Computed values

When wurtzite GaN(0001) sandwiched between short-circuited N-terminated MoN(0001) electrodes (8 cation planes thick, NiAs-type MoN strained to fit the film, abrupt single-domain model) is calculated with r²SCAN+rVV10 (remark: the same calculation in HSE06 missed its lab check; an electrode reconstructed; carriers spilled into the film in r2SCAN+rVV10, so barriers and fields reflect a pinned band edge, not the interface; in GaN, electron barriers came out too high and hole barriers too low), the conduction-band offset from the electrode Fermi level (P away from the interface) is -0.74 eV, the Schottky barrier for electrons ΦBn (P toward the contact) is 1.64 eV, the p-type SBH (polarization away from the interface) is 3.00 eV and the hole barrier height for polarization directed toward the interface is 0.62 eV.

We ran HSE06 band edges on the r²SCAN+rVV10 line-up on a polar orthorhombic Hf0.5Zr0.5O2(111) thin film (space group Pca2_1) with molybdenum (111) top and bottom electrodes shorted together (6 cation planes thick, ordered alloy, bcc Mo strained to fit the film, abrupt single-domain model, polarization counted from cubic fluorite) (remark: this method missed its lab check; the electrode is strained by up to 7.2%) and found that its conduction-band offset from the electrode Fermi level (P away from the interface) is 1.31 eV, its Schottky barrier for electrons ΦBn (P toward the contact) is 1.63 eV, its p-type SBH (polarization away from the interface) is 4.45 eV and its hole barrier height for polarization directed toward the interface is 4.14 eV.